Simulation summary

PBEsol gives YGaO₃ (space group R32, No. 155) a direction-averaged optical dielectric constant of 4.436, a static refractive index n(0) averaged over directions of 2.106 and a birefringence n∥ − n⊥ relative to the optic axis of -0.080.
PBE predicts that defect chalcopyrite zinc gallium telluride (space group I4̄, No. 82) (remark: doubtful) has a direction-averaged optical dielectric constant of 10.57 and a static refractive index n(0) averaged over directions of 3.251.
PBE predicts that Cu₃AgO₂ (space group R3̄m, No. 166) (remark: doubtful) has a direction-averaged optical dielectric constant of 8.746 and a static refractive index n(0) averaged over directions of 2.957.
PBEsol gives NaLiNb₂O₆ (space group R3, No. 146) a direction-averaged optical dielectric constant of 5.365, a static refractive index n(0) averaged over directions of 2.316 and a birefringence n∥ − n⊥ relative to the optic axis of -0.058.